Calculated properties

When orthorhombic InGaAl₄P₂As₄ (Pmm2) (superlattice with 2/2 periodicity) is calculated with LDA, the average electron effective mass is 0.10 m₀.
We ran r²SCAN+D3(BJ) on monoclinic SbAsS₂I₂ (P2₁/m) (superlattice with 4/4 periodicity) and found that its computed band gap is 1.68 eV.
When orthorhombic Cd₃STeSe (Pmm2) (superlattice with 2/2 periodicity) is calculated with PBEsol, the mean interatomic distance between tellurium and its 4 nearest neighbouring atoms is 2.785 Å.
When monoclinic Zr₂TaTiSi₄ (Pm) (superlattice with 2/2 periodicity) is calculated with AM05, the DOS within ~0.4 eV of E_F is 0.413 states/eV per atom.
When trigonal Cd₂SiGeN₄ (P3m1) (superlattice with 1/1 periodicity) is calculated with PBEsol, the B_0 is 139 GPa.
We ran PET-OMAD-S+D3(BJ) (machine-learned potential) on an ultrathin sheet of WS₂ (double layer, interlayer rotation 180°, S–S eclipsed across the interface) and found that its binding energy per unit area between the two layers is 0.616 J m⁻².
When monoclinic FeRuCo₂Ni₂ (Pc) (superlattice with 2/2 periodicity) is calculated with PBE, the DOS within ~0.4 eV of E_F is 1.406 states/eV per atom, the spin polarization near the Fermi level is -27.70 % and the largest local magnetic moment (spin contribution) is 2.379 μ_B.
When orthorhombic Mn₂AsP (Pmc2₁) (superlattice with 3/3 periodicity) is calculated with PBEsol, the theoretical density is 7.204 g/cm^3, the mean nearest-neighbour distance is 2.284 Å, the lattice parameter a is 9.660 Å, the unit cell dimension b is 5.889 Å, the length of lattice vector c is 5.246 Å and the mean interatomic distance between phosphorus and its 8 nearest neighbouring atoms is 2.387 Å.